α-cristobalite SiO2(101) with 4.9 Cl per nm², surface Si atom (bonded to 3 O, and to C of the adsorbate; 2.3 Å below the adsorbate-free surface's top heavy atom) beside reacted AlMe2Cl (split into CH3AlCl2 (with Cl from the slab, on Cl) and CH3 (on Si)), coverage 0.61 per nm² / r2SCAN+rVV10 (remark: other products may be lower) / shortest Si–O bond length: 1.63 Å / length of the longest silicon–oxygen bond: 1.64 Å / distance from surface Si to the bonded C atom of the adsorbate: 1.83 Å